First-principles data

Sc3HfCo4 (#47) / r2SCAN meta-GGA / computed E_gap: 0.00 eV
BaNbS3 (#221) / HSE06 hybrid DFT / computed E_gap: 0.00 eV
NbTe2 (#166) / r²SCAN+rVV10 / computed E_gap: 0.00 eV [measured: NbTe2 (C2/m): band gap = 0 eV (a metal, no gap)]
SrAu2Si (#63) / r2SCAN meta-GGA / computed E_gap: 0.00 eV
TlAgHg2Cl8 (P-1) / HSE06 hybrid DFT / computed E_gap: 1.86 eV
MgMnBr6 (#162) / HSE06 hybrid DFT / computed E_gap: 1.07 eV
Ti2CF2 MXene / HSE06 hybrid DFT / computed E_gap: 0.00 eV
LiSb4F13 (#82) / HSE06 hybrid DFT / computed E_gap: 6.08 eV
Sr2InGeS5 (#36) / HSE06 hybrid DFT / computed E_gap: 0.00 eV
CuUI6 (#5) / r²SCAN+rVV10 / computed E_gap: 0.68 eV
Ga2V2O7 (#15) / HSE06 hybrid DFT / computed E_gap: 2.41 eV
cubic inverse Heusler Mn2RhSn (#216) / r2SCAN meta-GGA / computed E_gap: 0.00 eV